{"compound": "monoclinic ZrO2", "space_group": "P21/c", "system": "In on Zr's site, net spin 2 μB at charge +1 and 1 μB at charge 0", "method": "HISS", "remark": "the same atoms are lower as another defect; the carrier changes its orbital on the way; the host also self-traps holes; from an extrapolated curve; such barriers missed their lab check, and real ones can be far lower", "E_b,p (classical, CC diagram, q = 0 before capture) [eV]": 0.03}
{"compound": "B4 OZn", "system": "H–vacancy complex (Hᵢ–Va_O), M_tot = 0 μ_B at q = +3, M_tot = 1 μ_B at q = +2, metastable state at q = +3", "method": "HISS", "remark": "one charge is never the lowest (negative U); the pair isn't bound at some charges; one vibration describes it poorly; from an extrapolated curve; such barriers missed their lab check, and real ones can be far lower", "classical thermal barrier for electron capture from the 1D configuration-coordinate model, starting charge state +3 [eV]": 0.04, "electron capture barrier from Marcus theory (initial charge state +3) [eV]": 0.02, "Marcus barrier for hole capture in charge state +2 [eV]": 0.07}